First-principles data

tetragonal Re3TcGa2Al2Si4 (space group P4mm, #99), (1 0 0) face
functional: r2SCAN meta-GGA
remark: may be polar
surface energy: 2.2 J/m²

ScAuPb (space group F-43m), (110) surface
functional: r2SCAN meta-GGA
surface energy: 1.2 J/m²

triclinic CdZn3In2Al2As4S4 (space group P1, #1), (1 0 -1) face
functional: DFT-LDA
surface energy: 0.6 J/m²

tetragonal Ba2CaIn2O6 (space group I4/mmm, #139), (0 0 1) face
functional: r2SCAN meta-GGA
surface energy: 0.7 J/m²

Ga38As33 (space group P31m), (10-10) surface
functional: r2SCAN+rVV10
surface energy: 0.7 J/m²

monoclinic Cu2SiTe3 (space group Cc, #9), (1 3 -3) face
functional: r2SCAN+rVV10
remark: may be polar
surface energy: 0.5 J/m²

HfTi2C2 (space group P-3m1), (0001) surface
functional: r2SCAN meta-GGA
surface energy: 1.8 J/m²

Pt21As8 (space group Fm-3m), (111) surface
functional: r2SCAN+rVV10
remark: perhaps lowered by a distortion
surface energy: 0.6 J/m²